{"formula": "interstitial H in amorphous Ga2O3", "case": "180-atom sample no. 4", "xc": "HSE06 + transition-state theory with r²SCAN prefactors", "remark": "a learned potential made the glass; the activation energy is too high, to judge by measurements", "log10 of the defect's diffusivity in cm²/s (at 100 °C, Fermi level at the conduction band minimum, with trapping at charge -1)": -20.3, "log10 of the defect's diffusivity in cm²/s (at 200 °C, Fermi level at the conduction band minimum, with trapping at charge -1)": -16.3, "log10 of the defect's diffusivity in cm²/s (at 300 °C, Fermi level at the conduction band minimum, with trapping at charge -1)": -13.7, "log10 of the defect's diffusivity in cm²/s (at 400 °C, Fermi level at the conduction band minimum, with trapping at charge -1)": -11.9}
{"formula": "H interstitial in amorphous In-Ga-Zn-O (In:Ga:Zn = 5:1:3)", "case": "168-atom supercell, sample 1", "xc": "HISS + transition-state theory with r²SCAN prefactors", "remark": "a learned potential made the glass; the activation energy is too high, to judge by measurements", "log10 of the defect's diffusivity in cm²/s (charge +1, at 100 °C)": -19.1, "log10 of the defect's diffusivity in cm²/s (charge +1, at 200 °C)": -15.3, "log10 of the defect's diffusivity in cm²/s (charge +1, at 300 °C)": -12.8, "log10 of the defect's diffusivity in cm²/s (charge +1, at 400 °C)": -11.2}
{"formula": "O vacancy in amorphous In–Ga–O with a cation ratio In:Ga of 3:1", "case": "180-atom supercell, sample 1", "xc": "r²SCAN + transition-state theory", "remark": "a learned potential made the glass; not checked against measurements", "log10 of the defect's diffusivity in cm²/s (charge +2, at 100 °C)": -19.5, "log10 of the defect's diffusivity in cm²/s (charge +2, at 200 °C)": -15.5, "log10 of the defect's diffusivity in cm²/s (charge +2, at 300 °C)": -13.0, "log10 of the defect's diffusivity in cm²/s (charge +2, at 400 °C)": -11.2}
{"formula": "an O vacancy in amorphous In-Zn oxide (In:Zn = 1:2)", "case": "156-atom sample no. 3", "xc": "DD-PBE0 + transition-state theory with r²SCAN prefactors", "remark": "a learned potential made the glass; not checked against measurements", "log10 of the defect's diffusivity in cm²/s (at 100 °C, Fermi level at the conduction band minimum, with trapping at charge 0)": -19.7, "log10 of the defect's diffusivity in cm²/s (at 200 °C, Fermi level at the conduction band minimum, with trapping at charge 0)": -15.9, "log10 of the defect's diffusivity in cm²/s (at 300 °C, Fermi level at the conduction band minimum, with trapping at charge 0)": -13.4, "log10 of the defect's diffusivity in cm²/s (at 400 °C, Fermi level at the conduction band minimum, with trapping at charge 0)": -11.7}